* delafossite CuAlO2 (R-3m, No. 166), vacant Cu site (Va_Cu), in the growth that favours it most: r2SCAN with HSE06 band edges formation energy with Fermi level at valence band top (charge 0) 1.83 eV, formation energy with Fermi level at valence band top (charge -1) 1.97 eV